Fe3Co7 (Amm2), -2% biaxial strain in the (001) plane; PBEsol; lattice constant a 3.963 Å; lattice constant b 2.402 Å; lattice constant c 21.61 Å; density 9.366 g/cm³; mean distance to the nearest neighbour 2.402 Å; shortest distance from Fe to its first shell of neighbours 2.402 Å
CdHgS2 (Cm), +1% uniaxial strain along [100]; r²SCAN; lattice constant a 15.58 Å; lattice constant b 4.176 Å; lattice constant c 7.234 Å; density 6.048 g/cm³; mean distance to the nearest neighbour 2.555 Å; shortest distance from Cd to its first shell of neighbours 2.548 Å
EuRhGa (Pnma); PBE+U; lattice constant a 7.600 Å; lattice constant b 4.593 Å; lattice constant c 7.267 Å
VWC (Pmn2_1), uniaxial [100] strain of -0.8%; PBE; lattice constant a 2.935 Å; lattice constant b 5.176 Å; lattice constant c 4.631 Å; density 11.65 g/cm³; mean distance to the nearest neighbour 2.042 Å; shortest distance from V to its first shell of neighbours 2.009 Å
RuCoNiSi6 (P3m1), biaxial ε∥ = +2%, (0001) plane; PBEsol; lattice constant a 3.880 Å; lattice constant c 9.444 Å; density 5.222 g/cm³; mean distance to the nearest neighbour 2.329 Å; shortest distance from Si to its first shell of neighbours 2.257 Å; longest distance from Si to its first shell of neighbours 2.891 Å
Mn2P (P-62m), spin-polarized, FM; PBEsol; lattice constant a 5.997 Å; lattice constant c 3.215 Å; density 7.008 g/cm³; mean distance to the nearest neighbour 2.292 Å; vs lab value: Mn2P (Fe2P type, P-62m): a = 6.074, c = 3.454 Å; Mn2P (P-62m): density = 6.333 g/cm³ (X-ray)
24R-SiC (R3m), biaxial ε∥ = +0.75%, (0001) plane; PBEsol; lattice constant a 3.104 Å; lattice constant c 60.35 Å; density 3.173 g/cm³; mean distance to the nearest neighbour 1.892 Å; shortest distance from Si to its first shell of neighbours 1.890 Å; longest distance from Si to its first shell of neighbours 1.899 Å; vs lab value: unstrained SiC (27R, R3m): a = 3.08, c = 68 Å; unstrained SiC (phase not stated): density = 3.211 g/cm³ (black abrasive grain, 98.7% SiC)
NaVS2 (C2/m), biaxial ε∥ = +3%, (001) plane; PBEsol; lattice constant a 6.157 Å; lattice constant b 3.531 Å; lattice constant c 6.812 Å; density 3.248 g/cm³; mean distance to the nearest neighbour 2.525 Å; shortest distance from S to its first shell of neighbours 2.431 Å